Calculated properties

| Formula | Symmetry | Case | Functional | Remark | Result |
|---|---|---|---|---|---|
| Ge3C | No. 186 | +2.25% biaxial strain in (0001), no Poisson relaxation | optB88-vdW | - | DOS within ~0.2 eV of EF 0.146 states/eV per atom |
| AuCuSn2 | P-3m1 | +1.5% uniaxial strain along [0001] | LAK | - | DOS within ~0.2 eV of EF 0.296 states/eV per atom; average vF 11.98 10⁵ m/s |
| NdGeSi | No. 74 | - | DFT (PBE) | - | DOS within ~0.2 eV of EF 1.371 states/eV per atom; spin polarisation near the Fermi level 65.64 %; maximum spin magnetic moment on a single atom 3.100 Bohr magnetons |
| Ni3Pd3FeMn | No. 99 | -1% (001) biaxial strain | DFT-LDA | - | DOS within ~0.2 eV of EF 0.744 states/eV per atom; spin polarisation near the Fermi level -30.30 %; maximum spin magnetic moment on a single atom 3.480 Bohr magnetons |
| MoReS4 | P-6m2 | - | WC | - | DOS within ~0.2 eV of EF 0.565 states/eV per atom |
| NbFeBa2O6 | No. 123 | - | DFT (PBE) | - | DOS within ~0.2 eV of EF 0.239 states/eV per atom; spin polarisation near the Fermi level -43.23 %; maximum spin magnetic moment on a single atom 3.506 Bohr magnetons |
| Sb2S2Te | I4/mmm | - | revTPSS | doubtful | DOS within ~0.2 eV of EF 0.133 states/eV per atom |
| Ga3Ag3TaY | No. 115 | - | r2SCAN meta-GGA | doubtful | DOS within ~0.2 eV of EF 0.442 states/eV per atom |